With DFT (PBEsol), we obtain for neutral V_Al in SrAl2B2O7 (space group R32, #155) (36-atom simulation cell, with respect to the elemental phases) a defect formation energy of 12.9 eV.
With HSE06@PBE, we obtain for the (11-20) surface of Zn3SSe2 (space group P3m1) (4.0 Å film) an ionisation energy of 6.7 eV.
Calculations on a 2D sheet of ordered In0.5Ga0.5S (space group P63mc, #186) (1 monolayer) with DFT-LDA (remark: doubtful) yield an E_vac − E_CBM of 4.9 eV.
Calculations on ordered Sb2Se0.5Te2.5(010) surface (space group C2/m, #12) (8.5 Å thick) with PET-OMAD-S (machine-learned potential) yield a surface formation energy of 0.3 J m⁻².